Calculated properties

Q: What does DFT (r2SCAN) give for an isolated [2$\bar{1}$$\bar{1}$0] wire in vacuum, 1.58 nm in diameter, of MoP (molybdenum phosphide) (space group P$\bar{6}$m2) (44-atom Mo$_{22}$P$_{22}$ repeat unit) (remark: magnetic here, unlike the bulk, perhaps spuriously; functionals differ widely on its moments)?
A: The density of states at the Fermi level is 0.559 states/(eV atom).